PBEsol run on YZrNi4Al2 in P-6m2 finished: B_0 = 128 GPa
r2SCAN run on CdCaCs2Br6 in Fm-3m finished: m_e* = 0.35 m_e
BLYP run on AgTiF6 in P-1, biaxial ε_∥ = +1.5%, (001) plane finished: net magnetization = 0.12 μB per atom
rev-vdW-DF2 run on GaSCl in R3m (remark: without LO-TO splitting) finished: highest optical phonon frequency at Γ = 413 cm-1
HSE06 run on SnSi5 in I-4m2, at 1.5 GPa finished: theoretical bandgap = 0.89 eV
HSE06 run on Cd3Mg2S3Te2 in R3m, [11-20] axis strained uniaxially by -0.8% finished: theoretical bandgap = 0.99 eV
HSE06 run on IrNbTaV in F-43m finished: theoretical bandgap = 0.00 eV
PBEsol run on InZr4Sc in Cmmm finished: lowest ω_opt(Γ) (< 0 if imaginary) = 99.95 cm-1